Q: What does HSE06 ΔSCF on r2SCAN+rVV10 geometries give for a C atom (in C2H6Si; bonded to 3 H and Si; one of 2 alike) of the adsorbed product of the step O-SiMe2(NMe2)* + H → O-SiMe2* + HNMe2 (earlier: SiMe2(NMe2)2 binds at O-H and loses NMe2 as HNMe2) on α-cristobalite SiO<sub>2</sub>(101) slab with single (Q3) silanols at a coverage of 4.9 nm⁻² (adsorbate coverage of 0.61 per nm²) (remark: its lab check passed, but had no case like this; the product may have lower forms)?
A: The BE(C 1s) relative to E<sub>vac</sub> of the surface prior to adsorption (single-line experimental calibration) is 290.03 eV.

Task: estimate the HSE06 ΔSCF on r2SCAN+rVV10 geometries result for a C atom (bonded to 2 H, N and C) of intact adsorbed BuNH2 on HfO<sub>2</sub> (amorphous, 6.7 surface OH per nm²) (adsorbate coverage of 0.84 per nm²) (remark: its lab check passed, but had no case like this; one small patch, and a learned potential made the glass).
Answer: BE(C 1s) relative to E<sub>vac</sub> of the surface prior to adsorption (single-line experimental calibration) 290.72 eV

Task: estimate the PBEsol ΔSCF on r2SCAN+rVV10 geometries result for a C atom (bonded to 3 H and Si; one of 3 alike) of intact adsorbed SiMe3(NMe2) on uncovered (0001) face of ruthenium (adsorbate coverage of 0.99 per nm²) (remark: its lab check passed, but had no case like this; the hole is probably overscreened in this small cell; a charge-transfer final state, so the main line may lie higher).
Answer: C 1s binding energy (referenced to the Fermi level, calibrated to one measured line) 284.99 eV

Task: estimate the PBEsol ΔSCF on r2SCAN+rVV10 geometries result for a C atom (bonded to H and 2 C, and to 2 Mo of the surface) of intact adsorbed hexafluoroacetylacetone (enol) on bare Mo(110) (coverage 0.89 per nm²) (remark: its lab check passed, but had no case like this).
Answer: C 1s binding energy (referenced to the Fermi level, calibrated to one measured line) 284.64 eV

Task: estimate the PBEsol ΔSCF on r2SCAN+rVV10 geometries result for a C atom (in C4H9O; bonded to 2 H and 2 C; one of 2 alike) of reacted butanal (turned into C4H9O (with H from the slab, on Si)) on silicon (100) surface in the 2×1 reconstruction with one hydrogen atom bonded to each dimer atom (adsorbate coverage of 0.85 per nm²) (remark: other products may be lower).
Answer: BE(C 1s) relative to E<sub>vac</sub> of the surface prior to adsorption (single-line experimental calibration) 289.23 eV